First-principles data

Compound & Space group & System & Functional & Remark & Result \\
\hline
intergranular Sc in bcc Mo (Σ19 (116)[1$\bar{1}$0] symmetric tilt boundary) & - & interstitial, 1.63 solute atoms/nm² & r2SCAN + Landauer transport & this method missed its lab check on pure metals' clean boundaries; may not be converged & specific resistance added to the clean boundary's 0.052 fΩ m²; specific resistance 0.903 fΩ m²; mean electron reflection probability 52.7 %; Landauer conductance per area 0.5835 ×10¹⁵ S/m² \\
N$_2$(ads) → 2 N(ads) on Rh(211) covered with 9.4 NH nm⁻² & - & in-plane cell area 1.07 nm² & rev-vdW-DF2 & this method missed its lab check on clean surfaces' barriers; the barrier may be too high, as the path starts above the reactants' lowest state; the layer rearranges into a higher form than its reference, and a lower one may exist & activation barrier from the adsorbed reactant 2.75 eV; energy of the transition state relative to the gas-phase reactant 2.48 eV; energy of the transition state less that on the clean surface, both relative to the gas 2.14 eV \\
amorphous indium gallium oxide with an atomic In:Ga ratio of 1:1 & - & O atom (neighbours Ga at 1.85 Å (which has 4 O), In at 2.10 Å (5 O), In at 2.18 Å (6 O); 3.98 Å from the defect) at an O vacancy (charge +2; the missing O was bonded to 3 Ga; nearest metals Ga at 2.0 Å, Ga at 2.2 Å, Ga at 2.3 Å, Ga at 3.2 Å and In at 3.5 Å) & r2SCAN with a full core hole & such values missed their lab check; a learned potential made the glass & shift of the onset of the O K-edge absorption (relative to the same atom without the defect) 0.36 eV; shift of the centroid of the O K-edge absorption (relative to the same atom without the defect) -0.04 eV \\
product complex of the gas-phase protolysis Rh(CH2CHCHCH2)Cp + PH3 → Rh(CH2CHCHCH2)(PH2) + CpH & - & S = 0 & ωB97X-D3(BJ) & - & Rh-C distance (bond that the reaction breaks) 2.14 Å; Rh-C Mayer bond order (bond that the reaction breaks) 2.17; H-P distance (bond that the reaction breaks) 2.55 Å; H-P Mayer bond order (bond that the reaction breaks) 0.00; Rh-P distance (bond that the reaction forms) 2.39 Å; Rh-P Mayer bond order (bond that the reaction forms) 0.81 \\
amorphous HfO$_2$ surface with 6.7 nm⁻² OH, modified by OH→Br replacement at 6.7 nm⁻² & - & recoil ejection of HfBr2 from the surface, single trajectory, 11.31 eV kick to the whole HfBr$_2$ group along the outward normal (2 Hf-O and 1 Hf-Br surface bonds, Hf 2.07 Å below the topmost atom), 1.19 nm² cell at 0 K, fragment taken as the kicked atoms with the ligands they carried, less any lost on the way & r2SCAN molecular dynamics & may be off, as the trajectory didn't conserve energy well; a learned potential made the glass & magnetic moment within the departing fragment's atomic spheres (at 191.23 fs) 0.00 μB; magnetic moment within the departing fragment's atomic spheres (at 227.13 fs) 0.00 μB; magnetic moment within the departing fragment's atomic spheres (at 262.97 fs) 0.00 μB; magnetic moment within the departing fragment's atomic spheres (at 307.73 fs) 0.00 μB; magnetic moment within the departing fragment's atomic spheres (at 363.93 fs) 0.00 μB \\
reaction 2 Ni(acac)2(g) + 13/2 [AlH(CH3)2]2(g) → Ni2Al3(s) + 4 Al(acac)(CH3)2(g) + 6 Al(CH3)3(g) + 13/2 H2(g) & - & acac: acetylacetonate & ωB97M-V with measured sublimation enthalpies and rev-vdW-DF2's formation energy of the solid & this method missed its lab check & reaction enthalpy at 298 K -8.92 eV \\
low-density amorphous structure of InGaZnO$_4$ at 5.24 grams per cubic centimetre & - & O atom (bonded to 2 In and 1 Ga; 3.76 Å from the defect) at an O vacancy with one H 4.2 Å away (charge -1; as H on metal; the missing O was bonded to 2 In and 1 Zn; the metals nearest to the vacant site are In at 1.6 Å, In at 1.8 Å, Zn at 2.2 Å, Zn at 2.6 Å and In at 3.4 Å) & HSE06 on r2SCAN geometries & such values missed their lab check; a learned potential made the glass; metals trap two of the electrons, and in HSE06 such forms are almost never as stable as charge +1 & quadrupole coupling C_Q of ¹⁷O 6.78 MHz \\
AuAl$_2$ & No. 225 & isolated 1.1 nm thick (100) slab, 7-atomic-layer slab, Al termination on both surfaces, 300 K, current ∥ [001] & PBEsol on rescaled r2SCAN geometries & not checked against measurements & ballistic conductance per width (Fermi level shifted by -0.2 eV) 11.4 G₀/nm; ballistic conductance per width (Fermi level shifted by -0.1 eV) 11.2 G₀/nm; ballistic conductance per width (Fermi level shifted by +0.1 eV) 11.2 G₀/nm; ballistic conductance per width (Fermi level shifted by +0.2 eV) 10.8 G₀/nm \\
unsupported (001) nanosheet comprising 6 cationic layers of orthorhombic Pca21-ZrO$_2$ & - & c as the polar axis, (1×2) cell, adsorbates: 2 OH⁻ (positive face) and 2 H⁺ (negative face), defects per 53 Å² cell: 2 In_Zr and 1 V_O, dopant site: outermost cation layer at the negative polar face & PBEsol on r2SCAN+rVV10 geometries & the same calculation in r2SCAN+rVV10 missed its lab check; includes a rearrangement of a face with the dopants in the middle & segregation energy from the film's middle (negative if favorable) -0.354 eV per In \\
pristine rutile SnO$_2$(110) & - & etch step *SnBr2 + HBr(g) → *SnBr2-Br + H (on 1 O) (HBr splitting its H-Br bond; once the site has reacted with 2 HBr), simulation cell of 1.29 nm² & r2SCAN+rVV10 & not checked against measurements; a surface atom is also pulled from its site; other bonds change too; sensitive to the slab's thickness; the product isn't quite the equation's & reaction energy (from the separated reactants to the product) -2.63 eV \\
clean Ge(001)-2×1 & - & reaction AsH2C(CH3)3(g) → AsHC(CH3)3* + H* (dissociative adsorption; AsHC(CH3)3 goes to the Ge atom and H to the Sn atom) at neighbouring atoms of two dimers in one row (bare Ge and bare Sn), 2.56 nm² cell & HSE06-D3(BJ)//r2SCAN+rVV10 & not checked against measurements & adsorption energy before reaction (negative if bound) -1.47 eV; reaction energy (from the separated reactants to the product) -1.38 eV \\
unsupported (001) nanosheet comprising 6 cationic layers of orthorhombic Pca21-Hf$_{0.5}$Zr$_{0.5}$O$_2$ & - & polar axis c, Hf and Zr in alternate planes, with 2 × (O added as a peroxide) on each face per 26 Å² cell, faces named by its polarization as cut & HSE06 on r2SCAN+rVV10 geometries & not checked against measurements; the film left that phase as it relaxed, and what it became depends on the search; the k-mesh can miss a band edge & ionisation energy (polarization's positive face) 8.52 eV; electron affinity (polarization's positive face) 3.96 eV \\